revPBE+D3(BJ) gives Tl3AlGa2Se5Te in Cm (remark: doubtful: it includes the strain energy of another functional's geometry) an energy of mixing from Tl3Ga3Se5Te and Tl3Al3Se5Te in the Cm structure of -3.792 meV/atom.